With r²SCAN+rVV10, we obtain for Zn3Po2Se (space group Cc, no. 9) an E_form of -0.43 eV per atom.
Calculations on Y3MgIr8 (space group R3m, no. 160) with DFT (r2SCAN) yield an E_form of -0.73 eV per atom.